compound; system; method; remark; transition level above valence band of monoclinic HfO2 (+1/-1) [eV]; transition level below conduction band of monoclinic HfO2 (+1/-1) [eV]; transition level above valence band of amorphous SiO2 (+1/-1) [eV]; transition level below conduction band of amorphous SiO2 (+1/-1) [eV]
hydrogen interstitial near the interface between monoclinic HfO2(001) and amorphous SiO2; at a depth of 5.6 Å from interface 2 in m-HfO2, coordination 1 O at q = +1, 3 Hf at q = -1; hybrid DFT (HSE06); "one site in one model; its depth differs with its charge; this method missed its lab check"; 3.95; 1.73; 4.55; 2.92